DFT results

Task: estimate the r²SCAN+rVV10 result for MgAl2Se4 [Fd-3m].
Answer: magnetization M 0.00 μ_B/atom

Task: estimate the r²SCAN+rVV10 result for TlBiSe2 [R-3m].
Answer: magnetization M 0.00 μ_B/atom

Q: What does HSEsol give for aluminum selenide [Pca2₁]?
A: The magnetization M is 0.00 μ_B/atom.

Q: What does PBE give for dibarium silicide [P6₃/mmc]?
A: The magnetization M is 0.00 μ_B/atom.

Task: estimate the r²SCAN result for Hf₂SnO₆ [P4₂/mnm].
Answer: magnetization M 0.00 μ_B/atom

Q: What does r²SCAN+rVV10 give for orthorhombic lutetium nickelate?
A: The magnetization M is 0.20 μ_B/atom.

Task: estimate the PBE result for UTc₂Ga [Fm3̄m].
Answer: magnetization M 0.00 μ_B/atom

Q: What does r²SCAN+rVV10 give for ReP₂H₈I₆ [Fm3̄m]?
A: The magnetization M is 0.00 μ_B/atom.